DFT results

Compound; Symmetry; System; Functional; Remark; Result
splitting of cyclo[CH(CH2CH3)CH2CH2CH2CH2] into cyclo[C(CH2CH3)CH2CH2CH2CH2] and atomic hydrogen on silicon-terminated IrSi(011) (all species adsorbed, axes b < a < c); -; -; RPBE//rev-vdW-DF2; not checked against measurements; surface reaction energy ΔE, each adsorbate in its own cell 0.04 eV
InGaZnO4 (amorphous); -; "In atom (neighbours O at 2.06, 2.12, 2.15, 2.19 and 2.38 Å; nearest metal Ga at 3.06 Å; 5.17 Å from the defect) at an O vacancy (charge +1; the missing O was bonded to 2 In, 1 Ga and 1 Zn; nearest metals In at 2.1 Å, In at 2.2 Å, Ga at 2.4 Å, Zn at 2.5 Å and In at 3.2 Å)"; DFT-r2SCAN; "a learned potential made the glass; this form is never the stable one in HSE06"; "integrated s spin density within the atom's PAW sphere 0.002 electrons; p component of the local spin magnetization in the PAW sphere 0.001 electrons; local d spin magnetization in the PAW sphere 0.000 electrons"
Langmuir–Hinshelwood step NH3* + O* → NH2* + OH* on the Si-terminated (10-11) plane of hexagonal-phase MoSi2; -; -; harmonic transition-state theory on optB88-vdW//rev-vdW-DF2; the same calculation in rev-vdW-DF2 missed its lab check on barriers; log10 of the site-normalized backward rate constant in s⁻¹ at unit coverages, 300 °C 9.3
the gas-phase reaction TiH(NMe2)3 → TiH(NMe2)2 + NMe2; -; -; PBE0-D3(BJ); not checked against measurements; "bond dissociation enthalpy, ΔH_298 326.4 kJ/mol; entropy of reaction, ΔS_rxn (T = 298 K, P = 1 bar) 202 J/(mol K)"
MgAlSi; Pnma; r2SCAN structure, axes b < a < c; LAK; -; mean Fermi velocity vF 9.99 ×10⁵ m/s
Mo + Au system (two neutral atoms in free space); -; state: lowest found, energy reference: free atoms; scalar-relativistic ωB97M-V; not checked against measurements; "interatomic potential at 0.8 Å 703.9 eV; interatomic potential at 0.9 Å 422.0 eV; interatomic potential at 1 Å 258.5 eV; interatomic potential at 1.1 Å 161.2 eV; interatomic potential at 1.2 Å 102.1 eV; interatomic potential at 1.3 Å 65.44 eV"
gas-phase reaction SiH3N(CH3)2 → HN(CH3)2 + SiH2; -; -; rev-vdW-DF2//PBE0-D3(BJ); not checked against measurements; ΔHr(T = 298 K) 267.9 kJ/mol
α-quartz SiO2(0001) with 9.7 geminal silanols per nm²; -; "C atom (in a molecule with no bond to the surface; bonded to 3 H and N; one of 2 alike) of intact adsorbed HNMe2, coverage 0.70 per nm²"; HSE06 ΔSCF on r2SCAN+rVV10 geometries; not checked against measurements; core-level C 1s binding-energy shift (relative to C bonded to 3 H and N in gaseous HNMe2) 0.98 eV
the gas-phase dissociative ionization e⁻ + InEt2(hmds) → InEt(hmds)⁺ + C2H5 + 2 e⁻; -; hmds: bis(trimethylsilyl)amido; B2GP-PLYP-D3(BJ)//ωB97X-D3(BJ); not checked against measurements; thermodynamic threshold (T = 0 K) 8.00 eV
monoclinic (P21/c) HfO2 with Gd on 12.5% of the cation sites and Nb on 12.5% of the cation sites; -; stress-free, one quasi-random Hf24Gd4Nb4O64 cell; r2SCAN+rVV10; -; "average Born effective charge of Gd 3.98 e; average Born effective charge of Hf 5.21 e; average Born effective charge of Nb 6.20 e; average Born effective charge of O -2.59 e"
Ti-terminated rock-salt TiN(111) / C54 TiSi2(001) junction; -; stack given bottom-up, 7 surface cells matched to 3, strains of up to 2.3%, close-packed rows twisted 18° from one crystal to the next, shortest axis a, longest axis c; PBEsol + Landauer transport; "the same calculation in r2SCAN missed its lab check on sharp joins of pure metals; an idealized interface"; "Sharvin-corrected specific resistance 1.69 fΩ m²; mean electron reflection coefficient for incidence from the bottom TiN layer 74.6 %; average electron reflection probability on incidence from the upper TiSi2 38.7 %; area-normalised Landauer conductance, G/A 0.3362 ×10¹⁵ S/m²"
C at the Σ19 (116)[1-10] symmetric tilt grain boundary in bcc Mo; -; interstitial, 3.27 solute atoms per nm²; LAK + Landauer transport; "the same calculation in r2SCAN missed its lab check on pure metals' clean boundaries; may not be converged"; "solute contribution to the specific grain boundary resistance 0.056 fΩ m²; Sharvin-corrected specific resistance 0.952 fΩ m²; mean electron reflectance 53.2 %; area-normalised Landauer conductance, G/A 0.5590 ×10¹⁵ S/m²"
OH-terminated α-Al2O3(0001) with a bridging-OH coverage of 15.3 per nm²; -; "reaction O-H* + Si2Cl6 → O-Si(SiCl3)Cl2* + HCl (first ligand exchange; SiCl3 = trichlorosilyl), lateral cell area of 1.37 nm²"; r2SCAN+rVV10; -; zero-point energy correction to the transition-state energy relative to the separated reactants -0.01 eV
formation of the PH3⁺ fragment ion via e⁻ + Ni(PH3) → Ni + PH3⁺ + 2e⁻ in the gas phase; -; -; CCSD(T)//ωB97X-D3(BJ); "not checked against measurements; some of this molecule's thresholds have a large triples correction"; thermodynamic threshold (T = 0 K) 11.12 eV
zinc-blende GaAs; F-43m; vacancy of As, charge 0, spin 1/2, about Cs symmetry, nucleus: Ga with 3 As at 2.48 to 2.49 Å, with the most spin; DFT-HSE06; "this charge is never the stable one; the isotropic part lacks core polarization"; "A_iso(⁶⁹Ga) 2095 MHz; ⁶⁹Ga anisotropic hyperfine parameter b (A∥ = a + 2b) 69.6 MHz"
In-Ga-Zn oxide (amorphous, 1:3:6 metal atomic ratio); -; "O atom (neighbours Zn at 1.88 Å (which has 3 O), Ga at 1.97 Å (4 O), Zn at 2.04 Å (4 O), Zn at 2.07 Å (4 O); 2.38 Å from the defect) at an O vacancy (charge +2; the missing O was bonded to 1 Ga and 3 Zn; nearest metals Ga at 2.1 Å, Zn at 2.4 Å, Zn at 2.4 Å, Zn at 2.6 Å and Zn at 2.9 Å)"; HSE06 ΔSCF on r2SCAN geometries; "not checked against measurements; a learned potential made the glass; includes a lasting rearrangement of the glass; without the cell's charged background, about 0.2 eV higher per unit of positive charge"; O 1s core-level binding energy shift relative to the O average in the defect-free film 0.70 eV